First-principles data

At the ωB97M-V//ωB97X-D3(BJ) level, the gas-phase dissociative electron attachment e⁻ + RuEt(CO) → RuEt⁻ + CO (remark: not checked against measurements; spin-contaminated) shows a thermochemical onset at 0 K of 1.49 eV.

At the CCSD(T)//ωB97X-D3(BJ) level, the reaction Ni(CO)(g) + e⁻ → Ni⁻(g) + CO⁺(g) + e⁻ (remark: not checked against measurements; some of this molecule's thresholds have a large triples correction) shows a thermochemical onset at 0 K of 14.83 eV.

At the CCSD(T)//ωB97X-D3(BJ) level, electron-impact ion-pair formation from gas-phase Zr(NH₂)₄ yielding Zr(NH₂)₃⁺ and NH₂⁻ (remark: not checked against measurements) shows a thermochemical onset at 0 K of 9.35 eV.

At the r²SCAN-D4//ωB97X-D3(BJ) level, the gas-phase dissociative ionization e⁻ + ScCp → Sc⁺ + Cp + 2 e⁻ (remark: not checked against measurements; an electronic state is unsure) shows a thermochemical onset at 0 K of 10.07 eV.

According to PBE0-D3(BJ)//ωB97X-D3(BJ), the gas-phase dissociative electron attachment e⁻ + RhCp(OH2) → Rh(OH2)⁻ (as loosely held pieces) + Cp (remark: not checked against measurements) has a thermochemical onset at 0 K of 2.28 eV.

According to CCSD(T)//ωB97X-D3(BJ), the gas-phase dissociative electron attachment e⁻ + RuCl2Br → RuCl2 + Br⁻ (remark: not checked against measurements) has a thermochemical onset at 0 K of -1.38 eV.

According to ωB97M-V//ωB97X-D3(BJ), the OH⁺ + GeH₂(OH) + 2e⁻ fragmentation channel of gas-phase GeH₂(OH)₂ under electron impact (remark: not checked against measurements) has a thermochemical onset at 0 K of 17.39 eV.

According to r²SCAN-D4//ωB97X-D3(BJ), the polar dissociation of an isolated AlBrI₂ molecule to AlBrI⁺ and I⁻ by electron impact (remark: not checked against measurements) has a thermochemical onset at 0 K of 7.75 eV.